Computed values

Crystal & Symmetry & Case & Theory & Remark & Result \\
\hline
CuAl2B6 & C2/m, monoclinic & - & DFT (PBEsol) & - & density 3.999 g/cm³; mean distance to the nearest neighbour 1.933 Å; lattice constant a 8.266 Å; lattice constant b 3.005 Å; lattice constant c 6.139 Å; β of the conventional cell 96.75 ° \\
Fe3Ir2Co3Ga2 & P4mm, tetragonal & - & RPBE & doubtful: it includes the strain energy of another functional's geometry & formation energy -0.18 eV/atom \\
Sn5Si6 & C2/c & - & TPSS & - & density of states within about 0.4 eV of the Fermi level 0.464 states/eV per atom \\
TiWMo2Si8 & I-4m2, tetragonal & - & AM05 & doubtful: the average over energy may be far from the value at the Fermi level itself, and can even change the other way & density of states within about 0.4 eV of the Fermi level 0.305 states/eV per atom \\
lithium aluminide & Fd-3m, cubic & with the lattice vectors of LiGa & DFT (PBEsol) & without LO-TO splitting & highest zone-center phonon 407 cm-1 \\
InBr & Cmcm & - & DFT-LDA & without LO-TO splitting & highest zone-center phonon 108 cm-1 \\
Hf3TiSe8 & - & nanosheet, -0.5% in-plane uniaxial strain perpendicular to the shortest lattice vector & hybrid DFT (HSE06) & - & theoretical smallest direct gap 0.898 eV \\
famatinite Cu3SbS4 & I-42m & +1.5% biaxial strain in the (001) plane, other dimensions held & DFT (PBEsol) & doubtful & density of states within about 0.2 eV of the Fermi level 0.280 states/eV per atom \\
V2SbO6 & P42nm & - & DFT (r2SCAN) & - & magnetic moment 0.33 μB/atom \\
MoNbAl6 & C2/m & at 8 GPa & DFT-LDA & - & theoretical band gap 0.00 eV \\
Sc3Zn2InO8 & Cm, monoclinic & (010) in-plane biaxial strain of +0.5% & MACE-MPA-0 (machine-learned potential) & - & volume 12.9 Å³/atom \\
AgSbTi2O6 & R3 & - & CHGNet 0.3.0 (machine-learned potential) & - & volume 13.5 Å³/atom \\
Li2AuCl3 & P-3m1 & - & PET-OMAD-S (machine-learned potential) & without LO-TO splitting & highest zone-center phonon 384 cm-1 \\
NbFeCo3Cu3 & P-4m2 & -2.4% uniaxial strain along [001] & PET-OMat-S (machine-learned potential) & - & energy relative to the unstrained cell 2.543 meV/atom; uniaxial stress, positive in tension -2.767 GPa \\
LiAgGa2Si2 & P-3m1, trigonal & P = 6 GPa & SCAN & - & density of states within about 0.2 eV of the Fermi level 0.187 states/eV per atom \\
MoAl & Cmmm, orthorhombic & uniaxial strain ∥ [100]: +1.5% & DFT (r2SCAN) & - & theoretical band gap 0.00 eV \\